Calculated properties

Formula, System, Theory, Remark, E_vac − E_CBM [eV]
tungsten disulfide, two-dimensional crystal, DFT (PBEsol), -, 3.79
SnSSe, sheet, DFT (PBEsol), doubtful, 5.76
lead sulfide, two-dimensional crystal, revPBE, -, 2.53
tin monosulfide, "two-dimensional crystal, on the lattice of SnSe", DFT (PBEsol), -, 3.53
MoWTe4, "two-dimensional crystal, +2.4% biaxial strain in its plane", LDA+SOC, -, 4.30
BiSbSe3, two-dimensional crystal, hybrid DFT (HSE06), -, 4.90
GeSb2SeTe3, "sheet, +1% uniaxial strain along a shortest lattice vector", DFT (PBE), doubtful, 5.23
MgSn3O4, two-dimensional crystal, PBE+D3(BJ), doubtful, 2.07
GaTeCl, two-dimensional crystal, DFT (PBEsol), -, 4.22
InSbS3, two-dimensional crystal, hybrid DFT (HSE06), doubtful, 5.06
Zr2SnPtSe8, sheet, revPBE, -, 5.06
germanium selenide, two-dimensional crystal, DFT (PBEsol), -, 3.42
Sb2Se2Te, two-dimensional crystal, DFT (PBE), -, 4.79
AsTeCl, sheet, rSCAN, -, 3.98
MoSTe, two-dimensional crystal, hybrid DFT (HSE06), doubtful, 3.25
Mo2W2S7Se, "two-dimensional crystal, +2% biaxial strain in its plane", DFT (PBE), doubtful, 4.29
HfTiS2Se2, sheet, DFT (PBE), -, 5.39
ZrHfN2Br2, two-dimensional crystal, DFT (r2SCAN), -, 4.34
molybdenum disulfide, "two-dimensional crystal, on the lattice of MoSe2", DFT (PBEsol), -, 4.82
Pt2SSe3, two-dimensional crystal, DFT (r2SCAN), doubtful, 4.29
SnTiS4, two-dimensional crystal, DFT (PBE), -, 6.33
In2SeS, "sheet, +1% uniaxial strain in its plane, at right angles to a shortest lattice vector", PBEsol+D3, -, 4.35
phosphorus, "two-dimensional crystal, -1.6% biaxial strain in its plane", revPBE, -, 4.13
BiSb3S3Te3, "two-dimensional crystal, +1.5% biaxial strain in its plane", DFT (PBE), doubtful, 4.41